First-principles data

crystal & case & method & remark & result \\
\hline
sinoite (Si$_{2}$N$_{2}$O) & defect pair of a hydrogen interstitial and a hydrogen interstitial, charge 0, atom: N with 3 Si at 1.71 to 1.72 Å, 4.5 Å from the defect & HSE06 ΔSCF on r²SCAN geometries & such values missed their lab check & N 1s XPS chemical shift relative to the defect-free host -0.07 eV \\
Si-terminated C49-TiSi$_{2}$(021) slab (cell edges a < c < b) with adsorbed C$_{2}$H$_{4}$ & - & optB88-vdW//rev-vdW-DF2 & the same calculation in rev-vdW-DF2 missed its lab check & E$_{ads}$ (negative if bound) -1.13 eV; E$_{f}$ (vs. CH$_{4}$(g), H$_{2}$(g)) 1.19 eV \\